Calculations on an O atom (bonded to 1 In, 1 Ga and 2 Zn; to 1 Ga and 2 Zn without the defect; 3.00 Å from the defect) at an O vacancy (charge 0; the missing O was bonded to 2 Ga and 2 Zn; nearest metals Ga at 1.5 Å, Zn at 1.8 Å, Zn at 1.9 Å, Ga at 2.4 Å and Zn at 3.5 Å) in melt-quenched amorphous InGaZnO4 (quench rate 3 K/ps) with LAK on r2SCAN geometries (remark: such values missed their lab check; a learned potential made the glass) yield a ¹⁷O QCC (C_Q) of 3.07 MHz.

Calculations on a Ga atom (bonded to 5 O; 3.54 Å from the defect) at interstitial H (charge -1; as a hydroxyl; nearest metals Zn at 2.5 Å, In at 2.6 Å, Zn at 2.6 Å, Zn at 2.9 Å and Zn at 3.0 Å) in amorphous In-Ga-Zn-O (In:Ga:Zn = 1:1:2) with HSE06 on r2SCAN geometries (remark: such values missed their lab check; a learned potential made the glass; it may ionize in a larger cell; metals trap two of the electrons, and in HSE06 such forms are almost never as stable as charge +1; includes a lasting rearrangement of the glass) yield a gallium-71 quadrupolar coupling C_Q of 21.3 MHz.

With DFT-PBEsol, we obtain for the band of the scissor of CH2 bonded to C and N (mixed with the antisymmetric deformation of CH3 bonded to C; 2 modes per cell) at the reacting site after the step O-H* + O-Hf(NEtMe)3* → (O)2Hf(NEtMe)2* + HNEtMe (earlier: Hf(NEtMe)4 binds at O-H and loses NEtMe as HNEtMe) on amorphous SiO2 surface carrying 4.1 × 10¹⁴ OH/cm² (1.5 nm² cell) (remark: not checked against measurements; one small patch, and a learned potential made the glass; the product may have lower forms) a surface-normal component of the infrared intensity per cell of 2.7 km/mol.

Calculations on gaseous CoF3 (name: cobalt trifluoride) with ωB97M-V//ωB97X-D3(BJ) (remark: a ground state's spin is unsure) yield a ΔE_relax (cation, neutral geometry → cation geometry) of -0.10 eV.

With r2SCAN+rVV10, we obtain for the reaction Si-N + HF → Si-F + H-N of one molecule with one Si-N bond in hydrogenated a-SiCN containing 39 atom % H (Si36N22C28H54 supercell) (at one 1.77 Å bond picked for a low transition state, with the attacked Si bonded to 1 H and 3 N, and the leaving N to 1 H and 2 Si at angles of 114° and 126° to the bond, before the molecule comes) (remark: the glass is a bond-switching model) a Bader atomic charge Q of the attacked silicon centre of 2.97 e and a QTAIM charge of the leaving N atom of -1.94 e.

Calculations on adsorbed WF6 on hydroxylated bixbyite-type In2O3(111), 3.4 bridging OH/nm² (coverage 0.56 per nm², reacted: split into WF5 (on O) and F (on In), 1 W-F bond opened) with ωB97M-V//r2SCAN+rVV10 (remark: not checked against measurements; other products may be lower) yield a reactive adsorption energy E_ads vs. gas-phase adsorbate (more negative = stronger binding) of -2.68 eV.

Calculations on the transition state for gas-phase abstraction from CrO2Cl2 by atomic hydrogen to give CrO2Cl and HCl (doublet path) with ωB97X-D3(BJ) yield a modulus of the imaginary frequency ω‡ of 1500 cm-1, a Hirshfeld partial charge summed over the first reactant's atoms of -0.03 e and a fragment spin population of reactant 1 of 0.29.

With DFT-r2SCAN, we obtain for polar orthorhombic (Pca21) ZrO2 with Ca on 3.12% of the cation sites and compensating vacancies on 1.56% of the O sites (clamped to the polar phase's (001) plane at +2% biaxial strain, in its own lowest orientation, one quasi-random Zr31CaO63 cell) (remark: not checked against measurements) a total energy relative to the ferroelectric orthorhombic (Pca2_1) film of -14.2 meV per formula unit.

With rev-vdW-DF2, we obtain for solid Ga2(hmds)2(Me)2(NH2)2 (molecular crystal, space group P21/c, 2 formula units per primitive cell) a mean Ga–N bond distance of 1.985 Å, a mean Ga–C bond distance of 1.977 Å, a smallest intermolecular H–H separation of 2.15 Å, a shortest intermolecular C···H distance of 2.81 Å and a smallest intermolecular C–C separation of 3.79 Å.

With r2SCAN+rVV10, we obtain for w-Zn0.67Mg0.33O with 2.08% Ti and 2.08% compensating vacancies on the cation sublattice (stress-free, one quasi-random Zn30Mg16TiO48 cell) (remark: this method missed its lab check) an ε_∞,⊥ of 3.64 and an electronic contribution-only relative permittivity ε_∞,33, 3 ∥ c of 3.72.

With r2SCAN-D4//ωB97X-D3(BJ), we obtain for gaseous BiI2 (name: bismuth diiodide) (remark: not checked against measurements) a vertical ionization energy of 7.61 eV, an ionization energy (adiabatic) of 7.70 eV and an adiabatic EA of 2.62 eV.

With optB88-vdW//rev-vdW-DF2, we obtain for C2 adsorbed on Ru(10-15) with an O precoverage of 14.8 nm⁻² (1.35 nm² cell) (remark: the same calculation in rev-vdW-DF2 missed its lab check on clean surfaces; the layer rearranges into a higher form than its reference, and a lower one may exist; the search may have missed a lower arrangement of the layer) a formation energy (reference species: CH4(g), H2(g)) of 4.71 eV and a shift in adsorption energy vs. the clean surface (positive if weaker) of 2.66 eV.